Computed values

DFT-r2SCAN run on Na5CuO2(OH)2 (Pnma, no. 62) finished: conduction-band density-of-states effective mass = 0.86 m_e, Nc at room temperature = 2e+19 cm⁻³, energy separation to the next conduction band = 0.53 eV, effective mass of a hole (m*h) = 30 m_e, DOS effective mass m*_DOS (holes) = 24 m_e, effective density of states in the valence band at room temperature = 3e+21 cm⁻³
DFT-r2SCAN run on PdV3S6 (P-1, no. 2) finished: plasma energy = 1.16 eV, vF,rms = 1.70 ×10⁵ m/s, resistivity–mean free path product (ρλ) = 69.0 ×10⁻¹⁶ Ω m², lowest plasma frequency ωp = 0.84 eV, largest intraband plasma frequency = 1.38 eV, ρ0λ along the best axis = 54.1 ×10⁻¹⁶ Ω m²
DFT-r2SCAN run on Cu2NiGeSe4 (C2) finished: nearest-neighbour Ni–Se distance = 2.36 Å, nearest-neighbour Cu–Se distance = 2.38 Å, nearest-neighbour Ge–Se distance = 2.41 Å
DFT-r2SCAN run on NiAuSn (F-43m, no. 216) finished: λ at the reflectance dip = 580 nm, reflectance R(λ_dip) = 56 %
DFT-r2SCAN run on Ba3SrNb2O9 (P6_3/m, no. 176) finished: Pugh ratio (K/G) = 2.32, longitudinal sound velocity = 5.05 km/s, shear sound velocity = 2.64 km/s, Debye sound velocity vD = 2.96 km/s, θD = 346 K, minimum lattice thermal conductivity κ_min = 0.89 W/mK
r2SCAN shifted to the HSE06 gap run on RhSbO4 (Pnc2, no. 30) finished: a-axis refractive index at 589 nm = 2.69, refractive index along the b axis at 589 nm = 2.51, refractive index nc at 589 nm = 2.59
DFT-r2SCAN run on Ca6MgGa5 (Cmmm, no. 65) finished: nearest-neighbour Ca–Ga distance = 3.10 Å, nearest-neighbour Ca–Mg distance = 3.25 Å
DFT-r2SCAN run on V2CrMn3 (P4/mmm) finished: mean atoms-in-molecules (AIM) basin volume for V = 11.9 Å3, mean atoms-in-molecules (AIM) basin volume for Cr = 13.5 Å3, mean atoms-in-molecules (AIM) basin volume for Mn = 14.9 Å3